DFT results

the reaction Al(N(CH3)2)2(Me-amd)* → Al(N(CH3)2)2* + Me-amd* on Al/Rh-terminated RhAl(110) (Me-amd: N,N'-dimethylacetamidinate) was studied in r2SCAN+rVV10//rev-vdW-DF2 (remark: this method puts whole depositions too far uphill), where its reaction energy with each species adsorbed separately equals -0.03 eV.
The reaction H2O(g) → O(surface) + H2(g) on 4H-SiC(0001), with one H on each top Si atom, after adsorbing 2.0 O per nm² (in-plane supercell area: 0.98 nm2) was studied in HSE06//r2SCAN+rVV10 (remark: r2SCAN+rVV10 missed its lab check on metals; a rebuilt layer, which a real surface needn't reach; on the hexagonally stacked one of this polytype's two terraces), where its average ΔE of reaction over the coverage range from zero to the present coverage equals -0.78 eV.
The reaction SiMe2(NMe2)2 → SiMe2(NMe2)* + NMe2* (SiMe2(NMe2)2 = bis(dimethylamino)dimethylsilane) on hydroxylated m-ZrO<sub>2</sub>(-111), bridging OH coverage 4.5 nm⁻² (1.33 nm² periodic slab model) was studied in r2SCAN+rVV10 (remark: not checked against measurements), where its adsorbed-product state energy with respect to the isolated reactants (with annealing of the surface) equals -1.20 eV.
Within rev-vdW-DF2, SiClOC(CH<sub>3</sub>)(CHC(CH<sub>3</sub>)(O)) on CoSi(100) terminated by both Co and Si is found to have a net charge of the adsorbed species by Bader analysis of -0.71 e, a work function shift on adsorption at 1 adsorbate per 1.17 nm² of -0.47 eV and a highest harmonic vibrational frequency of the adsorbate of 3068 1/cm.
the gas-phase dissociative ionization e⁻ + Fe(dmbd)(CO)2 → Fe(dmbd)(CO) + CO⁺ + 2 e⁻ (dmbd: 2,3-dimethylbutadiene) was studied in r2SCAN-D4//ωB97X-D3(BJ) (remark: not checked against measurements; a ground state's spin is unsure), where its thermodynamic threshold (T = 0 K) equals 15.48 eV.
Within r2SCAN+rVV10//rev-vdW-DF2, the surface reaction MoOF<sub>4</sub>(ads) + BH<sub>2</sub>(ads) → MoOF<sub>3</sub>(ads) + BH<sub>2</sub>F(ads) on Mo(110) (remark: the same calculation in rev-vdW-DF2 missed its lab check) is found to have an E<sub>act</sub> vs. separately adsorbed reactants of 1.06 eV.
Within harmonic transition-state theory on optB88-vdW//rev-vdW-DF2, the reaction Rh(C2H4)2(Cp)* + H* → Rh(C2H4)2* + CpH* on Si-terminated MnP-type RhSi(011) (axes b < a < c) (remark: the same calculation in rev-vdW-DF2 missed its lab check on barriers; DFT didn't follow the whole path) is found to have a log₁₀(k<sub>1</sub>/s⁻¹), forward step, per site with θ = 1 for each adsorbed reactant, T = 200 °C of 5.5, a log₁₀(k<sub>1</sub>/s⁻¹), forward step, per site with θ = 1 for each adsorbed reactant, T = 300 °C of 7.0, a log₁₀(k<sub>1</sub>/s⁻¹), forward step, per site with θ = 1 for each adsorbed reactant, T = 400 °C of 8.0 and a log10 of the backward rate constant in site⁻¹ s⁻¹ at 300 °C and unit coverages of -9.2.
the reaction cyclo[CH(SiCl3)CHCHCHCH]* → (Cp)* + SiCl3* on Si-terminated PtSi(011) (axes b < a < c) was studied in harmonic transition-state theory on optB88-vdW//rev-vdW-DF2 (remark: the same calculation in rev-vdW-DF2 missed its lab check on barriers; only an estimate, as no saddle converged), where its base-10 logarithm of the forward reaction rate constant in s⁻¹ at 200 °C equals -9.2, its base-10 logarithm of the forward reaction rate constant in s⁻¹ at 300 °C equals -5.3, its base-10 logarithm of the forward reaction rate constant in s⁻¹ at 400 °C equals -2.6, its log10 of the backward rate constant in site⁻¹ s⁻¹ at 300 °C and unit coverages equals -5.5 and its log10 of the reaction probability per incident gas molecule at 300 °C equals -5.8.
Within transition-state theory on rev-vdW-DF2//r2SCAN+rVV10, the reaction SiMe3(NMe2) → C5H14NSi* + H* (by C-H scission; SiMe3(NMe2) = (dimethylamino)trimethylsilane) on pristine Ir(111) (supercell area 1.02 nm², p<sub>gas</sub> = 10 Pa) (remark: this method missed its lab check on sticking probabilities) is found to have an E<sub>a</sub>(from adsorbed state, 250 °C) in the Arrhenius rate law of 0.37 eV, a log10[k(250 °C)/s⁻¹] for the adsorbed precursor state reacting of 8.1, a base-10 logarithm of the reverse rate coefficient in s⁻¹ at 250 °C of 5.0 and a log10 of the reaction probability per surface collision at 250 °C of -1.0.
An ordered monolayer of the thiol C12H26S (R-SH → RS* + H*, R = dodecyl, H* on a surface anion) on bare rutile TiO2(110) (Γ = 2.61 molecules nm⁻², 1/cell) was studied in rev-vdW-DF2 (remark: this kind of calculation missed its lab check; sensitive to the slab's thickness), where its film thickness from the topmost atom of the uncoated substrate to the topmost atom of the monolayer, ignoring hydrogen equals 8.0 angstrom.
the F⁻-induced scission of the In–O bond of In(OH)<sub>2</sub>(H<sub>2</sub>O)-OSi(OH)<sub>3</sub> (a model cluster for In silicate) in water (3 extra explicit H2O, [etchant] = 1 M, incoming ligand coordinates to the metal first) was studied in ωB97M-V/SMD//B3LYP-D4 (remark: this method missed its lab check; the metal has fewer neighbors than in many solids, so may react far more easily than its film; the metal may hold too few waters; ωB97M-V's barriers on metals are below measured ones; forms with a further bridge, which can be much lower, were left out), where its Gibbs free energy of activation ΔG‡ at 25 °C for the greatest climb from the reactants or any previously reached minimum equals 38.6 kJ/mol and its log10(k<sub>Eyring</sub>/s⁻¹) per bond at 25 °C with 1 mol/L etchant equals 6.0.
Within B3LYP-D4/C-PCM with no outer waters, [RuF3(OH)(H2O)2]⁻ dissolved in water (octahedral, spin multiplicity 2) is found to have a d<sub>min</sub>(Ru–F) of 2.002 angstrom, a Ru–F bond length (max) of 2.031 angstrom, a Ru–OH distance of 1.977 angstrom and a distance between ruthenium and the coordinated water oxygen of 2.122 angstrom.